Simulation summary

r²SCAN+U gives Bi5CoFe4O15 in P1, #1 a minimum cobalt–oxygen bond distance d_min of 1.87 Å, a minimum iron–oxygen bond distance d_min of 1.95 Å and a minimum bismuth–oxygen bond distance d_min of 2.25 Å.